| Compound | Space group | Theory | Lowest zone-center optical phonon frequency (negative if imaginary) [cm⁻¹] |
|---|---|---|---|
| IrGeP | Pmn21 | DFT-PBEsol | 111.8 |